Computed values

GaTiCo2 (space group No. 123) by DFT (r2SCAN) => mean Bader effective charge QB of Co -0.71 e, mean Bader effective charge QB of Ti 1.36 e, mean Bader effective charge QB of Ga 0.06 e
Na2OHF (space group No. 11) by r2SCAN+rVV10 shifted to the HSE06 gap => refractive index n along [010] at λ = 589 nm 1.40, refractive index (589 nm, 9° from c) 1.41, refractive index n for 589 nm light polarised nearly normal to the b–c plane 1.43
Ta2LiSbO8 (space group No. 65) by DFT (r2SCAN) => energy above the ground-state hull 21 meV atom⁻¹, E_coh per atom 6.12 eV/atom, volumetric mass density 7.56 g/cc, formation energy per atom including spin-orbit coupling -2.551 eV/atom
C12H8N4S (space group No. 15) by r2SCAN+SOC => hole-band spin splitting 0.00 meV, k-linear spin-splitting coefficient of the valence band 0.00 eV Å, SOC-induced conduction-band spin splitting 0.00 meV, conduction-band spin-splitting coefficient α 0.00 eV Å
SnAu3Sr2Ge4 (space group No. 115) by DFT (r2SCAN) => wavelength of the dip in reflectivity 440 nm, reflectance R(λ_dip) 49 %
InNb6Sb (space group No. 200) by DFT (r2SCAN) => total spin magnetization with SOC 0.18 μB per formula unit
PtLi2 (space group No. 191) by DFT (r2SCAN) => absorption cross section per particle volume (C_abs/V) for a small sphere immersed in water, 400 to 700 nm 13 μm²/μm³, absorption cross section per particle volume (C_abs/V) for a small sphere immersed in water, 700 to 1350 nm 6.0 μm²/μm³
NaSbSeS (space group No. 160) by DFT (r2SCAN) => calculated minimum direct energy gap 1.36 eV, calculated Eg^SOC 1.00 eV